We ran PET-OMat-S (machine-learned potential) on Ta10SiGe (C2/m, No. 12) (remark: doubtful) and found that its energy of mixing from Ta5Ge and Ta5Si in the Cmmm structure is 0.970 meV/atom.